DFT results

trigonal GeSi3 (space group P3) by GGA-PBE (remark: doubtful) → electron band mass 0.26 m_e